Simulation summary

When CaPd3Zn2 in P6/mmm is calculated with r²SCAN, the unscreened Drude plasma energy is 5.54 eV, the lowest unscreened intraband plasma energy over electric-field directions is 3.76 eV, the ħω of the lowest plasmon is 7.68 eV, the −ε1/ε2 at 633 nm is 0.28, the opaque-surface solar absorptance α_sol is 35 % and the fraction of daylight transmitted by a 10-nm-thick film is 24 %.

We ran r²SCAN on Au2La2Sr in P4/mbm, No. 127 and found that its unscreened Drude plasma energy is 2.67 eV, its lowest unscreened intraband plasma energy over electric-field directions is 2.61 eV, its ħω of the lowest plasmon is 11.17 eV, its −ε1/ε2 at 633 nm is 0.65, its opaque-surface solar absorptance α_sol is 38 % and its fraction of daylight transmitted by a 10-nm-thick film is 39 %.

When SnNb4B2P in P-6m2, No. 187 is calculated with r²SCAN, the unscreened Drude plasma energy is 3.55 eV, the lowest unscreened intraband plasma energy over electric-field directions is 3.44 eV, the ħω of the lowest plasmon is 19.87 eV, the opaque-surface solar absorptance α_sol is 48 %, the fraction of daylight transmitted by a 10-nm-thick film is 22 % and the spectral extent of optical hyperbolicity is 0.00 eV.

We ran r²SCAN on Ga5Ni2Y4 in P2/m, No. 10 and found that its unscreened Drude plasma energy is 4.06 eV, its lowest unscreened intraband plasma energy over electric-field directions is 3.03 eV, its ħω of the lowest plasmon is 14.04 eV, its −ε1/ε2 at 633 nm is 0.41, its opaque-surface solar absorptance α_sol is 37 % and its fraction of daylight transmitted by a 10-nm-thick film is 30 %.

We ran r²SCAN on YCdIn in P63mc and found that its unscreened Drude plasma energy is 2.24 eV, its lowest unscreened intraband plasma energy over electric-field directions is 1.51 eV, its ħω of the lowest plasmon is 10.79 eV, its −ε1/ε2 at 633 nm is 0.07, its opaque-surface solar absorptance α_sol is 46 % and its fraction of daylight transmitted by a 10-nm-thick film is 27 %.

We ran r²SCAN on SnAg2Pd6 in C2/m, No. 12 and found that its unscreened Drude plasma energy is 4.90 eV, its lowest unscreened intraband plasma energy over electric-field directions is 4.52 eV, its −ε1/ε2 at 633 nm is 0.46, its opaque-surface solar absorptance α_sol is 35 %, its fraction of daylight transmitted by a 10-nm-thick film is 28 % and its spectral extent of optical hyperbolicity is 0.00 eV.

When BiSbAs in C2/m, No. 12 is calculated with r²SCAN+rVV10, the unscreened Drude plasma energy is 2.22 eV, the lowest unscreened intraband plasma energy over electric-field directions is 2.11 eV, the ħω of the lowest plasmon is 15.62 eV, the opaque-surface solar absorptance α_sol is 37 %, the fraction of daylight transmitted by a 10-nm-thick film is 12 % and the spectral extent of optical hyperbolicity is 0.00 eV.

We ran r²SCAN on GaCo4 in I4/m, No. 87 and found that its unscreened Drude plasma energy is 6.59 eV, its lowest unscreened intraband plasma energy over electric-field directions is 6.49 eV, its ħω of the lowest plasmon is 18.35 eV, its −ε1/ε2 at 633 nm is 0.52, its opaque-surface solar absorptance α_sol is 32 % and its fraction of daylight transmitted by a 10-nm-thick film is 26 %.